Simulation summary

| Formula | Case | Functional | Remark | Arrhenius activation energy of molecular desorption at 250 °C [eV] | log10 of the molecular desorption rate constant in s⁻¹ at 150 °C | log10 of the molecular desorption rate constant in s⁻¹ at 250 °C | log10 of the molecular desorption rate constant in s⁻¹ at 350 °C | log10 of the molecular desorption rate constant in s⁻¹ at 450 °C |
|---|---|---|---|---|---|---|---|---|
| amorphous SiO2 with 4.1 OH/nm² | butylphosphonic acid adsorbed, 1.45 nm² periodic slab model | transition-state theory on ωB97M-V//r2SCAN+rVV10 | not checked against measurements; one patch of a glass that a learned potential made; the slab has a lower form | 1.49 | 2.9 | 6.3 | 8.6 | 10.2 |